DFT results

compound	symmetry	case	functional	remark	resistivity ρ at 300 K [μΩ-cm]
Ca2Pt2Ga	Immm	on the lattice of Ca2Pt2Sn	DFT (r2SCAN)	-	19.4
LaPdGa	C2/m	-	DFT (r2SCAN)	-	54.3
Ru3PdAl4	Pmmm	-	DFT (r2SCAN)	-	9.0
Ti3Ni3GeSi2	P-62m	-	DFT (PBEsol)	doubtful	138.4